{"compound": "a single Cl adatom on Ag(111)", "method": "transition-state theory on RPBE with r2SCAN+rVV10's prefactor", "remark": "the same calculation in r2SCAN+rVV10 missed its lab check on barriers; only a scale, as the barrier is under 3 kT", "adatom hop rate per path along the easy diffusion direction at 25 °C [s⁻¹]": 2.4e+11, "adatom hop rate per path along the easy diffusion direction at 100 °C [s⁻¹]": 3.6e+11, "adatom hop rate per path along the easy diffusion direction at 250 °C [s⁻¹]": 5.8e+11, "adatom hop rate per path along the easy diffusion direction at 400 °C [s⁻¹]": 7.6e+11}
{"compound": "4-layer MoS₂ with AbA BcB AbA BcB stacking", "system": "notation starts at the bottom, capitals mark anions, subject to a perpendicular field D/ε0, positive when directed upward, structure kept fixed", "method": "rev-vdW-DF2", "remark": "not checked against measurements", "out-of-plane electronic polarisability per unit area over ε_0 (gradient of the potential step against field) [Å]": 20.94}
{"compound": "amorphous In-Ga-Zn-O (In:Ga:Zn = 1:2:1)", "system": "O atom (bonded to 1 In, 1 Ga and 1 Zn; 2.84 Å from the defect) at an O vacancy (charge +2; the missing O was bonded to 2 Ga and 1 Zn; nearest metals Zn at 2.1 Å, Ga at 2.7 Å, Ga at 2.9 Å, Ga at 3.3 Å and Ga at 3.3 Å)", "method": "r2SCAN meta-GGA", "remark": "not checked against measurements; a learned potential made the glass; includes a lasting rearrangement of the glass; without the cell's charged background, about 0.2 eV higher per unit of positive charge; with the core hole its sign may differ", "initial-state O 1s core-level binding energy shift relative to the O average in the defect-free film [eV]": 0.30, "initial-state O 1s core-level shift (CLS) from the same atom's binding energy in the pristine structure [eV]": 0.31}
{"compound": "alpha-cristobalite SiO₂(101) with 4.9 surface Si-H sites/nm²", "system": "reaction SiMe3(NMe2) → SiMe3* + NMe2* (opening one of the surface's Si-O bonds; SiMe3(NMe2) = (dimethylamino)trimethylsilane), cell footprint 1.63 nm², gas pressure set to 10 Pa", "method": "transition-state theory on HSE06-D3(BJ)//r2SCAN+rVV10", "remark": "r2SCAN+rVV10 missed its lab check on sticking probabilities; with estimated vibrations", "log10 of the first-order rate constant for reaction of the adsorbed species, in s⁻¹, at 250 °C": -8.2}
{"compound": "Si–O bond cleavage in Si(CH₃)₃-OCH₂CH₃ by H2O in the aqueous phase", "system": "3 additional explicit water molecules, pure water, direct pathway without an adduct", "method": "LC-ωPBE-D3(BJ)/SMD//B3LYP-D4", "remark": "this method missed its lab check; the change with temperature is unreliable", "log10(k_Eyring/s⁻¹) per bond at 80 °C in pure water": -10.0, "log10(k_Eyring/s⁻¹) per bond at 160 °C in pure water": -7.4}
{"compound": "gas-phase reaction PCl2(OEt) → PCl2 + OEt", "method": "PBE0-D3(BJ)", "remark": "not checked against measurements", "BDE at 298 K [kJ/mol]": 342.8, "ΔS_rxn at 298 K and 1 bar [J/(mol K)]": 191}
{"compound": "the reaction CHCHCCH* → CHCHC* + CH* on Ni/Si-terminated NiSi(010) (axes b < a < c)", "method": "optB88-vdW//rev-vdW-DF2", "remark": "the same calculation in rev-vdW-DF2 missed its lab check; a much lower path may exist", "forward activation barrier from the adsorbed reactant [eV]": 1.91}
{"compound": "wurtzite GaN", "space_group": "No. 186", "system": "Li at an interstitial site, lowest-energy structure taken separately for each charge", "method": "HSE06 hybrid DFT", "remark": "not checked against measurements", "variation in defect formation energy with Fermi level at the top of the valence band, charge state +1, isotropic volume change of -1.5% [meV]": 92, "variation in defect formation energy with Fermi level at the top of the valence band, charge state +1, isotropic volume change of +1.5% [meV]": -89, "change in defect formation energy at -2% biaxial strain in the (001) plane for charge state +1, with the Fermi level at the VBM [meV]": 267, "change in defect formation energy at +2% biaxial strain in the (001) plane for charge state +1, with the Fermi level at the VBM [meV]": -104, "strain-induced shift in formation energy for charge state q = +1 with EF at the valence band maximum, uniaxial stress along [100], ε = -1% [meV]": 81, "strain-induced shift in formation energy for charge state q = +1 with EF at the valence band maximum, uniaxial stress along [100], ε = +1% [meV]": -6}
{"compound": "reaction H2* → 2 H* on Ru/Si-terminated CsCl-type RuSi(110)", "method": "harmonic transition-state theory on optB88-vdW//rev-vdW-DF2", "remark": "the same calculation in rev-vdW-DF2 missed its lab check on barriers", "log10(k1/s⁻¹), forward step, T = 200 °C": 12.4, "log10(k1/s⁻¹), forward step, T = 300 °C": 12.5, "log10(k1/s⁻¹), forward step, T = 400 °C": 12.6, "log10 of the reverse rate coefficient in s⁻¹ per surface site at 300 °C, for unit coverages of the reacting species": 10.9, "log10 of the probability of reaction per surface impingement from the gas at 300 °C": -0.5}
{"compound": "amorphous In-Ga-Zn-O (In:Ga:Zn = 1:3:2)", "system": "O atom (neighbours Ga at 1.90 Å (which has 3 O), Ga at 1.91 Å (4 O), Zn at 2.17 Å (5 O), In at 2.19 Å (5 O); 2.96 Å from the defect) at an O vacancy (charge 0; the missing O was bonded to 1 In and 2 Ga; nearest metals Ga at 1.5 Å, Ga at 1.6 Å, In at 2.7 Å, Zn at 3.3 Å and In at 3.5 Å)", "method": "HSE06 ΔSCF on r2SCAN geometries", "remark": "not checked against measurements; a learned potential made the glass", "O 1s chemical shift in binding energy, referenced to the average of all O sites in the defect-free film [eV]": 0.30}
{"compound": "AlH₃F on the Al-terminated (110) surface of Al₃Ti", "method": "rev-vdW-DF2", "remark": "some starts fell apart, so it may be short-lived", "longest aluminum-hydrogen bond length in the adsorbate [Å]": 1.89}
{"compound": "InGaZnO4", "space_group": "P2/m", "system": "interstitial O, Ga and Zn ordered in rows, charge +1, spin 1/2, about Cs symmetry, nucleus: O with 1 O at 1.31 Å, 1 Ga at 2.04 Å and 1 In at 2.31 Å, part of the defect and with the most spin", "method": "HSE06 hybrid DFT", "remark": "the state is in doubt", "¹⁷O A_iso [MHz]": -42.6, "anisotropic ¹⁷O hyperfine coupling constant b (A∥ = a + 2b) [MHz]": -85.3, "site spin magnetisation (Voronoi-cell integration) [electrons]": 0.487, "s-projected spin magnetization within the atom's PAW sphere [electrons]": 0.008, "atomic p spin population ρp (PAW sphere) [electrons]": 0.403}
{"compound": "RuAl", "space_group": "Pm-3m", "system": "free-standing 1.04 nm thick (100) film, 7 atomic layers, both faces Al-terminated, with 5.6 Cl atoms/nm² adsorbed in an ordered layer on the top face, 300 K, current along [011]", "method": "r2SCAN meta-GGA", "remark": "not checked against measurements", "conductance per unit width in the ballistic limit [G₀/nm]": 10.4, "area-normalized ballistic conductance [×10¹⁵ S/m²]": 0.773, "ballistic conductance per unit area normalised by its bulk value": 0.568, "conductivity ratio σ/σ_bulk assuming equal, constant relaxation times": 0.500, "ballistic conductance normalised by that of the bare film for the same transport direction": 1.04}
{"compound": "gas-phase reaction NiCp(NO) → NiCp + NO", "method": "a collision-limit estimate on ωB97M(2)//PBE0-D3(BJ) with Lindemann falloff", "remark": "not checked against measurements", "common logarithm of an upper bound to k in s⁻¹ at 300 °C, N₂ bath gas at 100 Pa": -11.3}
{"compound": "rutile TiO₂", "space_group": "No. 136", "system": "substitutional Pd impurity at the Ti site", "method": "r2SCAN meta-GGA", "remark": "the spin is unsure", "number of unpaired spins in charge state 0": 0.0, "number of unpaired spins in charge state -1": 1, "number of unpaired spins in charge state -2": 2, "μ_Pd in the PAW sphere at defect charge state q = -1 [μB]": 0.56, "μ_Pd in the PAW sphere at defect charge state q = -2 [μB]": 1.22}
{"compound": "bare cubic TaN(100), distorted", "system": "C atom (in C5H7O; bonded to 3 H and C; one of 2 alike) of reacted acetylacetone (enol) (split into C5H7O (on Ta) and OH (on Ta)), coverage 0.65 per nm²", "method": "PBEsol ΔSCF on r2SCAN+rVV10 geometries", "remark": "not checked against measurements; the thin slab distorts; the surface is metastable, as it has a lower form; the slab is probably too thin, so it may be 0.4 eV off; other products may be lower", "core-level C 1s binding-energy shift (relative to C bonded to 3 H and C in gaseous Hacac, 1.49 Å from its heavy neighbour, after adding the adsorbate-free surface's work function) [eV]": -2.99}
{"compound": "gaseous Li(OAc)", "system": "name: (acetato)lithium", "method": "ωB97X-D3(BJ)", "E_ZPE [eV]": 1.425, "minimum harmonic frequency ω_min [cm⁻¹]": 69, "highest normal-mode frequency (harmonic) [cm⁻¹]": 3186}
{"compound": "amorphous Al2O3 with 7.2 OH per nm²", "system": "reaction O-H* + MoCp2H2 → O-MoH2(C5H5)* + CpH (MoCp2H2 = bis(cyclopentadienyl)dihydridomolybdenum) at a full inhibitor layer of acetylacetone (enol) (bound by Hacac + OH* → C5H7O2* + H2O; 3.6 per nm²), less one molecule per cell,, 1.11 nm² cell", "method": "r2SCAN+rVV10", "remark": "not checked against measurements; an unconfirmed saddle; one patch of a glass that a learned potential made; the slab has a lower form", "TS energy relative to separated reactants [eV]": 1.90, "activation barrier from the adsorbed state [eV]": 2.56, "change in transition-state energy on inhibition, inhibited minus uninhibited, most favourable site on each surface [eV]": 1.29}
{"compound": "hydroxylated β-Ga₂O₃(010) slab carrying 5.8 bridging and 5.8 terminal OH groups per square nanometer", "system": "band of the bend of OH bonded to two Ga (the 6th highest in wavenumber of 6 such; 2 modes per cell), A_cell = 1.4 nm²", "method": "rev-vdW-DF2", "remark": "not checked against measurements", "infrared band strength per cell for out-of-plane polarisation [km/mol]": 7.2}
{"compound": "gas-phase reaction SnH2(AsH3) → SnH2 + AsH3", "method": "PBE0-D3(BJ)", "remark": "not checked against measurements", "BDE at 298 K [kJ/mol]": 60.7, "ΔS_rxn at 298 K and 1 bar [J/(mol K)]": 122}
{"compound": "adsorbed RuO₂ on Ru(0001) with preadsorbed O at 9.8 atoms/nm²", "system": "lateral cell area: 1.02 nm²", "method": "rev-vdW-DF2", "remark": "this method missed its lab check on clean surfaces", "adsorbate binding energy (negative = attractive) [eV]": -3.84, "adsorption energy relative to that on the clean surface (positive = destabilized) [eV]": 1.19}
{"compound": "rearranged form of hydroxylated hexagonal La2O3(0001), with OH, after adsorbing 0.8 HCl per nm²", "system": "reaction HCl(g) → HCl(surface, split or whole), 1.20 nm² cell", "method": "rev-vdW-DF2//r2SCAN+rVV10", "remark": "not checked against measurements", "mean ΔE_rxn from zero up to this coverage [eV]": -2.23}
{"compound": "Pb on S's site in free-standing monolayer 2H-WS2", "method": "HSE06 hybrid DFT", "remark": "such sites, shapes and spins missed their lab check", "net magnetic moment from spin at q = +2 [μB]": 0.0, "minimum Pb–W distance for defect charge +2 [Å]": 3.25, "Bader net charge on lead in charge state +2 [e]": 0.93, "net magnetic moment from spin at q = +1 [μB]": 1, "minimum Pb–W distance for defect charge +1 [Å]": 3.16, "Bader net charge on lead in charge state +1 [e]": 0.76}
{"compound": "Cu", "space_group": "Fm-3m", "system": "W-N pair (W on Cu's site and interstitial N), 108-site supercell, 1.86 Å apart, sharing 4 host neighbours, N beside 5 Cu", "method": "r2SCAN meta-GGA", "remark": "not checked against measurements", "Eb (positive if bound) [eV]": 1.356}
{"compound": "4H-SiC", "system": "Fe at an interstitial site, 4H phase, +1 charge state, spin-3/2 state, near-C_3v geometry", "method": "HSE06 hybrid DFT", "total carbon spin population [electrons]": 0.26, "total iron spin population [electrons]": 2.60, "total silicon spin population [electrons]": 0.14}
{"compound": "zinc-blende SiGe", "space_group": "F-43m", "system": "interstitial F next to interstitial H, an ordered alloy, charge 0, C3v symmetry, local vibrational mode: the 3rd highest of 5, a bend or wag of H across its bonds to Ge and Si, 2-fold degenerate", "method": "r2SCAN meta-GGA", "harm. freq. [cm⁻¹]": 476, "harmonic vibrational frequency (64-site supercell, single k-point) [cm⁻¹]": 475}
{"compound": "bare Mo(110)", "system": "Cl atom (bonded to H, and to Mo of the surface) of intact adsorbed HCl, coverage 0.89 per nm²", "method": "r2SCAN ΔSCF on r2SCAN+rVV10 geometries", "remark": "at best metastable, as a reacted form is lower", "Cl 2p3/2 binding energy (referenced to the Fermi level, calibrated to one measured line) [eV]": 200.76}
{"compound": "the (307)[010] symmetric tilt grain boundary in C11b MoSi2", "method": "RPBE", "remark": "not checked against measurements", "interfacial energy of the grain boundary [J/m2]": 1.529}
{"compound": "diamond cubic Si", "space_group": "No. 227", "system": "pair made of a S substitutional and a Sn substitutional, N↑ − N↓ equivalent to 0 μB at q = +2 and 1 μB at q = +1", "method": "HSE06 hybrid DFT", "remark": "such barriers missed their lab check, and real ones can be far lower", "classical barrier for hole capture at charge state +1 (configuration-coordinate diagram) [eV]": 2.04}
{"compound": "gas-phase reaction Sc(iPr-amd)3 + H2O → Sc(OH)(iPr-amd)2 + HiPr-amd", "system": "iPr-amd: N,N'-diisopropylacetamidinato", "method": "ωB97M-V//PBE0-D3(BJ)", "remark": "not checked against measurements", "ΔH_298K for the reaction [kJ/mol]": 35.1, "Gibbs free energy of reaction at 298 K and 1 bar [kJ/mol]": 7, "Gibbs free energy of reaction at 500 K and 1 bar [kJ/mol]": -13, "Gibbs free energy of reaction at 700 K and 1 bar [kJ/mol]": -34}
{"compound": "CoSi₂(111) surface reaction SiCl₃N(C(CH₃)(NCH(CH₃)₂))(CH(CH₃)₂) → iPr-amd + SiCl₃ (Si termination, all species adsorbed)", "system": "iPr-amd: N,N'-diisopropylacetamidinate", "method": "harmonic transition-state theory on r2SCAN+rVV10//rev-vdW-DF2", "remark": "the same calculation in rev-vdW-DF2 missed its lab check on barriers; a lower path, on which other bonds change too, may exist", "log10 of the reverse rate coefficient in s⁻¹ per surface site at 300 °C, for unit coverages of the reacting species": -25.7, "log10 of the probability of reaction per surface impingement from the gas at 300 °C": -24.8}
{"compound": "gaseous SrF", "system": "name: strontium monofluoride", "method": "ωB97X-D3(BJ)", "distance between the strontium and fluorine atoms [Å]": 2.100}